Calculations on C10H9Mo2N3O8 (P-1, no. 2) with r²SCAN+rVV10 yield a Mo 4d PDOS per atom integrated over occupied states of 3.4, an occupied Mo 4d band centre relative to the VBM of -4.41 eV, a C 2p PDOS per atom integrated over occupied states of 2.7, an occupied C 2p band centre relative to the VBM of -4.98 eV, an O 2p PDOS per atom integrated over occupied states of 4.7 and an occupied O 2p band centre relative to the VBM of -2.88 eV.

With r²SCAN, we obtain for ScZrMn4 (F-43m, no. 216) a Sc 3d PDOS per atom integrated over occupied states of 1.9, an occupied Sc 3d band center relative to the Fermi level of -1.58 eV, a Zr 4d PDOS per atom integrated over occupied states of 3.3, an occupied Zr 4d band center relative to the Fermi level of -1.74 eV, a Mn 3d PDOS per atom integrated over occupied states of 5.7 and an occupied Mn 3d band center relative to the Fermi level of -2.88 eV.

Calculations on fassinaite (Pb2(CO3)(S2O3)) with r²SCAN yield a Pb 6s PDOS per atom integrated over occupied states of 1.9, an occupied Pb 6s band centre relative to the VBM of -5.99 eV, a Pb 6p PDOS per atom integrated over occupied states of 0.9, an occupied Pb 6p band centre relative to the VBM of -4.51 eV, a C 2p PDOS per atom integrated over occupied states of 1.4 and an occupied C 2p band centre relative to the VBM of -6.77 eV.

With r²SCAN, we obtain for Rh2AgGa2 (P4/mbm, no. 127) a Ga 4p PDOS per atom integrated over occupied states of 2.1 and an occupied Ga 4p band center relative to the Fermi level of -3.87 eV.

Calculations on Rb2Cd2Si2O7 (P-31m) with r²SCAN yield a Rb 4p PDOS per atom integrated over occupied states of 5.9, an occupied Rb 4p band centre relative to the VBM of -9.57 eV, a Cd 4d PDOS per atom integrated over occupied states of 9.9, an occupied Cd 4d band centre relative to the VBM of -6.40 eV, a Si 3p PDOS per atom integrated over occupied states of 0.9 and an occupied Si 3p band centre relative to the VBM of -4.02 eV.

Calculations on Ca3PdPt (P21/c) with r²SCAN yield a Pd 4d PDOS per atom integrated over occupied states of 9.7, an occupied Pd 4d band center relative to the Fermi level of -2.74 eV, a Pt 5d PDOS per atom integrated over occupied states of 9.5 and an occupied Pt 5d band center relative to the Fermi level of -2.93 eV.

With r²SCAN, we obtain for Mg3ZrAu4 (P4/mmm, no. 123) a Zr 4d PDOS per atom integrated over occupied states of 3.2, an occupied Zr 4d band center relative to the Fermi level of -2.32 eV, an Au 5d PDOS per atom integrated over occupied states of 9.7 and an occupied Au 5d band center relative to the Fermi level of -5.08 eV.

Calculations on Ba2YCu2F11 (P32) with r²SCAN+U yield a F 2p PDOS per atom integrated over occupied states of 5.7 and an occupied F 2p band centre relative to the VBM of -1.97 eV.

Calculations on double perovskite LiLa2SbO6 with r²SCAN yield a Sb 5p PDOS per atom integrated over occupied states of 1.0, an occupied Sb 5p band centre relative to the VBM of -3.91 eV, an O 2p PDOS per atom integrated over occupied states of 4.9 and an occupied O 2p band centre relative to the VBM of -1.58 eV.

With r²SCAN, we obtain for 3R-LiTiS2 (R-3m) a Ti 3d PDOS per atom integrated over occupied states of 2.7, an occupied Ti 3d band center relative to the Fermi level of -3.17 eV, a S 3p PDOS per atom integrated over occupied states of 4.9 and an occupied S 3p band center relative to the Fermi level of -4.17 eV.

Calculations on Y5SnTe4 (I4/m, no. 87) with r²SCAN+rVV10 yield a Te 5s PDOS per atom integrated over occupied states of 1.6, an occupied Te 5s band center relative to the Fermi level of -12.86 eV, a Te 5p PDOS per atom integrated over occupied states of 4.5 and an occupied Te 5p band center relative to the Fermi level of -4.54 eV.

With r²SCAN+rVV10, we obtain for C15H10O6Zn (P2/c) an O 2p PDOS per atom integrated over occupied states of 4.8 and an occupied O 2p band centre relative to the VBM of -3.52 eV.

Calculations on YZrPt2 (P2_1/m, no. 11) with r²SCAN yield an Y 4d PDOS per atom integrated over occupied states of 2.0, an occupied Y 4d band center relative to the Fermi level of -2.51 eV, a Zr 4d PDOS per atom integrated over occupied states of 2.9, an occupied Zr 4d band center relative to the Fermi level of -2.82 eV, a Pt 5d PDOS per atom integrated over occupied states of 8.9 and an occupied Pt 5d band center relative to the Fermi level of -3.71 eV.

With r²SCAN, we obtain for ordered V3W0.5Mo0.5 (Amm2, no. 38) a V 3d PDOS per atom integrated over occupied states of 3.9, an occupied V 3d band center relative to the Fermi level of -1.51 eV, a W 5d PDOS per atom integrated over occupied states of 5.1, an occupied W 5d band center relative to the Fermi level of -2.20 eV, a Mo 4d PDOS per atom integrated over occupied states of 5.5 and an occupied Mo 4d band center relative to the Fermi level of -2.18 eV.

Calculations on Ca3Ir2Ge3 (Cmcm, no. 63) with r²SCAN yield an Ir 5d PDOS per atom integrated over occupied states of 8.3, an occupied Ir 5d band center relative to the Fermi level of -2.67 eV, a Ge 4s PDOS per atom integrated over occupied states of 1.6, an occupied Ge 4s band center relative to the Fermi level of -8.71 eV, a Ge 4p PDOS per atom integrated over occupied states of 3.3 and an occupied Ge 4p band center relative to the Fermi level of -2.85 eV.

With r²SCAN, we obtain for CuZnO(AsO4) (Pnnm) a Cu 3d PDOS per atom integrated over occupied states of 9.0, an occupied Cu 3d band centre relative to the VBM of -2.62 eV, a Zn 3d PDOS per atom integrated over occupied states of 9.9, an occupied Zn 3d band centre relative to the VBM of -4.28 eV, an As 4s PDOS per atom integrated over occupied states of 0.5 and an occupied As 4s band centre relative to the VBM of -9.13 eV.

Calculations on ScCo4Sn2Ge4 (I-42m, no. 121) with r²SCAN yield a Sc 3d PDOS per atom integrated over occupied states of 1.8, an occupied Sc 3d band center relative to the Fermi level of -2.58 eV, a Co 3d PDOS per atom integrated over occupied states of 8.1, an occupied Co 3d band center relative to the Fermi level of -2.16 eV, a Sn 5s PDOS per atom integrated over occupied states of 1.4 and an occupied Sn 5s band center relative to the Fermi level of -8.19 eV.

With r²SCAN+rVV10, we obtain for C7H11NO5 (P-1, no. 2) a C 2p PDOS per atom integrated over occupied states of 2.6, an occupied C 2p band centre relative to the VBM of -5.40 eV, a H 1s PDOS per atom integrated over occupied states of 0.5, an occupied H 1s band centre relative to the VBM of -6.37 eV, an O 2p PDOS per atom integrated over occupied states of 4.8 and an occupied O 2p band centre relative to the VBM of -3.56 eV.

Calculations on NdNi4Si (Cmmm, no. 65) with r²SCAN yield a Nd 5d PDOS per atom integrated over occupied states of 2.5, an occupied Nd 5d band center relative to the Fermi level of -2.93 eV, a Ni 3d PDOS per atom integrated over occupied states of 8.9, an occupied Ni 3d band center relative to the Fermi level of -2.00 eV, a Si 3p PDOS per atom integrated over occupied states of 3.1 and an occupied Si 3p band center relative to the Fermi level of -4.22 eV.

With r²SCAN, we obtain for Ca8Au2Al (C2/m, no. 12) an Au 5d PDOS per atom integrated over occupied states of 9.8, an occupied Au 5d band center relative to the Fermi level of -4.91 eV, an Al 3p PDOS per atom integrated over occupied states of 3.7 and an occupied Al 3p band center relative to the Fermi level of -1.11 eV.

Calculations on LaPt4Zn (F-43m, no. 216) with r²SCAN yield a Zn 3d PDOS per atom integrated over occupied states of 10 and an occupied Zn 3d band center relative to the Fermi level of -7.24 eV.

Calculations on TaVW14 (Cmmm, no. 65) with r²SCAN yield a Ta 5d PDOS per atom integrated over occupied states of 4.0, an occupied Ta 5d band center relative to the Fermi level of -2.72 eV, a V 3d PDOS per atom integrated over occupied states of 3.8, an occupied V 3d band center relative to the Fermi level of -1.87 eV, a W 5d PDOS per atom integrated over occupied states of 4.9 and an occupied W 5d band center relative to the Fermi level of -3.02 eV.

Calculations on Ba2(C2HO4)2(C2O4)·2H2O (P2_1/c, no. 14) with r²SCAN+rVV10 yield a Ba 5p PDOS per atom integrated over occupied states of 6.0, an occupied Ba 5p band centre relative to the VBM of -10.15 eV, a H 1s PDOS per atom integrated over occupied states of 0.4, an occupied H 1s band centre relative to the VBM of -7.23 eV, a C 2p PDOS per atom integrated over occupied states of 1.8 and an occupied C 2p band centre relative to the VBM of -6.22 eV.

With r²SCAN+U, we obtain for Rb4Np3O10 (I4/mmm, no. 139) a Rb 4p PDOS per atom integrated over occupied states of 5.9, an occupied Rb 4p band center relative to the Fermi level of -10.95 eV, a Np 6d PDOS per atom integrated over occupied states of 1.6, an occupied Np 6d band center relative to the Fermi level of -4.63 eV, a Np 5f PDOS per atom integrated over occupied states of 3.6 and an occupied Np 5f band center relative to the Fermi level of -2.65 eV.